Calculated properties

r²SCAN on r²SCAN+rVV10 geometries run on bare Rh(111) slab, Br atom (bonded to 3 Rh of the surface; one of 3 alike) of reacted SiBr4 (split into BrSi (on Rh) and 3 × Br (on Rh)), surface coverage 1.01 nm⁻² (remark: other products may be lower) finished: Q_Bader of Br (ground state) = -0.27 e, atoms-in-molecules (AIM) charge on Br with the core vacancy present and its charge counted = 0.07 e, increase in the adsorbate's Bader electron population with the core hole (an overestimate of the charge transfer) = 0.73, initial-state ΔBE(Br 3d5/2) range across like atoms (max − min) = 0.11 eV
PBE0-D3(BJ) on r²SCAN+rVV10 geometries run on amorphous Ga2O3, one H2 molecule, at one cell's lowest site, centred 2.66 Å from the nearest atom of the undisturbed glass, closest contact H to O 2.35 Å (remark: not checked against measurements; a learned potential made the glass; for the intact gas, which may also react with the glass) finished: solution energy E_sol (gas-phase reference, negative = bound) = -0.13 eV
PBEsol run on single W adatom on α-cristobalite SiO2(101) with 4.9 Si-CH3 per nm², before reaction with the surface (remark: the same calculation in r2SCAN+rVV10 missed its lab check; rests on an intact structure that is metastable against reacting with the surface) finished: energy released on adsorbing a free atom from vacuum (positive if exothermic) = 0.22 eV
HSE06 run on 4H-SiC [P63mc], As on Si's site next to a vacancy of C, 4H polytype, charge 0, spin 1/2, on the hexagonal site of Si and the quasi-cubic site of C, about Cs symmetry, nucleus: Si with 4 C at 1.88 to 1.89 Å, 3.05 Å from the atom with the most spin (remark: the isotropic part lacks core polarization) finished: isotropic part of the ²⁹Si hyperfine tensor = -26.6 MHz, silicon-29 dipolar hyperfine coupling constant (A∥ − A_iso)/2 = -2.88 MHz
PBEsol run on wurtzite GaN containing 8.33 at.% gadolinium relative to total cations, (0001)-oriented film at 0% biaxial strain, single Ga44Gd4N48 special quasirandom structure, monodomain (remark: the same calculation in r2SCAN+rVV10 missed its lab check) finished: out-of-plane d33,f of a substrate-clamped film = 3.24 pm/V
optB88-vdW//rev-vdW-DF2 run on hfac adsorbed on Al-terminated θ-CuAl2(001), hfac: hexafluoroacetylacetonate (remark: the same calculation in rev-vdW-DF2 missed its lab check; the surface itself rearranges) finished: formation energy referenced to gas-phase H2O, CH4, HF and H2 = 5.64 eV
transition-state theory on r²SCAN+rVV10 run on bare WC(0001), ending in W, reaction Ru(EtCp)2 → C14H17Ru* + H* (by C-H scission; Ru(EtCp)2 = bis(ethylcyclopentadienyl)ruthenium), lateral cell area 0.88 nm², under 10 Pa of gas (remark: this method missed its lab check on sticking probabilities; crowded by its periodic images; the adsorbed molecule has a nearly broken bond) finished: k_B T² d ln k/dT for the reaction from the adsorbed state at 250 °C = 0.51 eV, log10(ν / s⁻¹) of the reaction out of the adsorbed state at 250 °C = 14.1, log k (base 10, k in s⁻¹) for the surface reaction from the adsorbed state at 250 °C = 9.1
transition-state theory on HSE06-D3(BJ)//r²SCAN+rVV10 with a ωB97M-V cluster correction run on H-covered Ge(110) surface, apart from the reacting sites, reaction SbH3(g) → SbH2* + H* (dissociative adsorption) at two bonded surface atoms (bare Ge and bare Ge), 1.36 nm² surface cell (remark: r2SCAN+rVV10 missed its lab check on barriers) finished: log10 r (r in s⁻¹ per free site), from the gas phase at 1 Torr and 300 °C = 1.1, log10 r (r in s⁻¹ per free site), from the gas phase at 1 Torr and 400 °C = 1.3, log10 r (r in s⁻¹ per free site), from the gas phase at 1 Torr and 500 °C = 1.4, log10 of the rate constant in s⁻¹ from the adsorbed state at 300 °C = 5.3, log10 of the rate constant in s⁻¹ from the adsorbed state at 400 °C = 6.4, log10 of the rate constant in s⁻¹ from the adsorbed state at 500 °C = 7.2
a mean-field microkinetic model on RPBE//rev-vdW-DF2 (worse than guessing on published processes) run on thermal atomic layer deposition of NiAl from Ni(CO)4, followed by Al(CH3)3 and then H2, on the mixed Al/Ni-terminated NiAl(110) surface, doses: 10 Pa for 2 s then 100 Pa for 10 s then 100 Pa for 10 s, with 5 s purges (remark: this model missed its lab check; growth from the precursor alone may be false; the model has no sink for the precursor's carbon, so any that stays limits growth; no growth of NiAl, with solid C favoured; that may be false, as this functional puts deposition too far uphill; not yet steady) finished: net growth per cycle of aluminum at a deposition temperature of 300 °C = 0.00 atoms/nm², net growth per cycle of nickel at a deposition temperature of 300 °C = 0.00 atoms/nm²
HISS run on alpha-Al2O3, substitutional Br impurity at the O site, spin magnetic moments of 0 and 1 μB in charge states +1 and 0, respectively (remark: one charge is never the lowest (negative U); this method missed its lab check) finished: charge-state transition level (+/0) referenced to the VBM = 8.78 eV, donor ionization energy (+/0) = 0.66 eV
HSE06 run on Hf0.5Zr0.5O2 (polar orthorhombic Pca2₁) doped with Fe on 6.25% of the cation sublattice and charge-balanced by vacancies on 1.56% of O sites, at zero stress, single quasirandom Hf15Zr15Fe2O63 supercell without domain walls, tensor axes: 1 long axis, 3 along P (P = 0 in fluorite) (remark: not checked against measurements) finished: piezoelectric strain constant d33 = -1.8 pm/V, piezoelectric strain constant d31 = -6.2 pm/V, piezoelectric strain constant d32 = -2.1 pm/V, piezoelectric strain constant d15 = -5.0 pm/V, piezoelectric strain constant d24 = 6.9 pm/V, effective thin-film piezoelectric constant d33,f, clamped in plane, along c = -3.80 pm/V
r²SCAN+rVV10 run on antiparallel bilayer of CdBr2 on InSe with its upper layer shifted 7/12 of the cell's long diagonal from AbbA AcB stacking, sites lettered from the bottom, anions in capitals, strained to a common lattice, AbbA BaC is at 1/3 (remark: not checked against measurements) finished: relative stacking energy (AbbA BaC set to zero) = 10.21 meV per unit cell, vertical distance between the nearest atomic planes of adjacent layers = 3.246 angstrom, out-of-plane potential difference (top minus bottom, in vacuum) = 66.5 mV